DFT results

With HLE17, we obtain for monoclinic TaPt₂Se₄STe (No. 8) an average DOS within approximately ±0.2 eV of the Fermi level of 0.452 states/eV per atom.

With DFT-r2SCAN, we obtain for tetragonal Pt₂CuZn (No. 139) an incompressibility of 200 GPa.

With vdW-DF, we obtain for orthorhombic MoPt₃ (No. 47) an average DOS within approximately ±0.2 eV of the Fermi level of 0.810 states/eV per atom, an average vF of 4.744 10⁵ m/s and an energy per atom referenced to the Pmmn structure of 20.22 meV per atom.

With DFT-PBEsol, we obtain for hexagonal Hg₃S₂Se (No. 186) a V/N of 26.6 Å^3/atom.